Within the study of a defect in HSE06 (with r²SCAN's lattice and size correction), the point defect Cu_{Y} in scheelite-type YVO4 is found to have an EA − E_VBM of the defect (HSE06) of 0.63 eV and a deepest defect level from the nearest band edge (HSE06) of 1.32 eV. ZrMoO4 [P2/c, no. 13] was studied in r²SCAN+U+rVV10, where its shear modulus μ equals 71 GPa and its elastic modulus equals 192 GPa. Cs2Bi2O5 [P1, no. 1] was studied in r2SCAN, where its B0 equals 27 GPa. YFe2B6 [Immm] was studied in r2SCAN, where its elongation of the Wulff shape equals 1.25, its flatness of the minimum-surface-energy crystal shape equals 1.08, its dominant facet family's share of the equilibrium crystal shape (ECS) area equals 57 %, its average surface energy γ_avg of the Wulff particle equals 2.104 J/m2, its formation energy ΔEf for a 5 nm crystallite equals -0.298 eV atom⁻¹ and its sphericity (Wulff construction) equals 0.92. Within r2SCAN, Ca6GaN5 [P63/mcm, no. 193] is found to have a shear modulus μ of 34 GPa and an elastic modulus of 89 GPa. RhZn8Si7Sb16 [I-4, no. 82] was studied in PBEsol, where its formation energy from the elements equals 0.07 eV atom⁻¹. Within HSE06, CuGaSiSe4 [I-4, no. 82] is found to have a calculated band-gap energy of 2.59 eV. Within HSEsol, MgCd2O3 [P-3m1, no. 164] is found to have a net magnetic moment μ of 0.00 μB/atom. Within r²SCAN+U+rVV10, a (010)-oriented surface of Cu2VO3(AsO4) [Cc, no. 9] (remark: perhaps lowered by a distortion) is found to have a specific surface energy of 0.74 J/m2. TiRhSi (110) [Pnma, no. 62] was studied in r2SCAN, where its work function equals 4.15 eV. Ba8PbGe7O24 [P1, no. 1] was studied in HSE06, where its calculated band-gap energy equals 4.16 eV. YMn8Fe4 [Cm, no. 8] was studied in r2SCAN, where its largest atomic magnetic moment equals 3.58 μ_B, its μ0M equals 0.09 T, its modulus of the electron spin polarization P(EF) equals 11 % and its energetic preference for ferromagnetism over the lowest-lying alternative ordering equals -165 meV per magnetic atom. Within r2SCAN, Fe5Al4Si [P4/mmm, no. 123] is found to have a B0 of 159 GPa. Within r2SCAN, CuAlSeS [Cc, no. 9] is found to have a formation energy from the elements of -0.86 eV atom⁻¹. Zr2GaN [P63/mmc, no. 194] was studied in r²SCANh, where its volume equals 16.0 A^3/atom. Mg2VN3 [Cmc21, no. 36] was studied in HSE06, where its calculated band-gap energy equals 3.06 eV. CaIn2O4 [Fd-3m] was studied in r2SCAN, where its calculated band-gap energy equals 2.64 eV. Measurements on CaIn2O4 (Pnma) find a band gap of 3.2 eV (powder, approximate, RuO2-loaded photocatalyst). Pd15PtBi4 (115) [P4/mmm, no. 123] was studied in r2SCAN, where its specific surface energy equals 1.06 J/m2. SiP2O7 [P63/m, no. 176] was studied in r2SCAN, where its elongation of the Wulff shape equals 1.43, its flatness of the minimum-surface-energy crystal shape equals 1, its dominant facet family's share of the equilibrium crystal shape (ECS) area equals 26 %, its average surface energy γ_avg of the Wulff particle equals 1.12 J/m2, its formation energy ΔEf for a 5 nm crystallite equals -2.396 eV atom⁻¹ and its sphericity (Wulff construction) equals 0.928. Within r2SCAN, BiCuPtS2 [Cmc21] is found to have a B0 of 97 GPa. Within r²SCAN+rVV10, PbTeSe3 [P21/c, no. 14] is found to have a shear modulus μ of 8 GPa and an elastic modulus of 21 GPa. Within TASK, Ga2AlN3 [Cmc21, no. 36] is found to have a calculated difference between the minimum direct gap and the fundamental gap with the TASK functional of 0.00 eV. Fe65Si63 [Pm-3m, no. 221] (spin polarisation off) was studied in r2SCAN, where its calculated band-gap energy equals 0.00 eV. Within r²SCAN+rVV10, ordered In0.25Ga0.75Te [P63mc, no. 186] is found to have a formation energy from the elements of -0.41 eV atom⁻¹. Within r2SCAN, Sc3Zr [Pm-3m, no. 221] (remark: the magnetic order is undecided) is found to have a net magnetic moment μ of 0.00 μB/atom. Cs3SnTe3 [C2/c, no. 15] was studied in r²SCAN+rVV10, where its shear modulus μ equals 8 GPa and its elastic modulus equals 20 GPa. Within PBEsol, HfTi2C2 (01-18) [R-3m, no. 166] is found to have a specific surface energy of 2.05 J/m2. Within r²SCAN+rVV10, ScHf3Si4 [Pmm2, no. 25] is found to have a volume of 17.0 A^3/atom. Ba2GaSe4 [P21/c] was studied in the study of doping limits (r²SCAN+rVV10, against HSE06's band edges), where its n-type pinning energy below the CBM equals 0.40 eV, its p-type pinning energy relative to the VBM equals 0.19 eV and its larger of the n-type and p-type doping limits equals 0.40 eV. Within HSE06, NdTaO4 [P2/c] (remark: 4f levels left out) is found to have a calculated minimum direct energy gap of 5.96 eV. Within r²SCAN+rVV10, Ag5Hg4P8Cl5 [C2/m] is found to have a net magnetic moment μ of 0.00 μB/atom. Within r2SCAN, Ta3Fe8Al [P3m1, no. 156] is found to have a largest atomic magnetic moment of 2.46 μ_B, a μ0M of 1.16 T, a modulus of the electron spin polarization P(EF) of 20 % and an energetic preference for ferromagnetism over the lowest-lying alternative ordering of 10 meV per magnetic atom.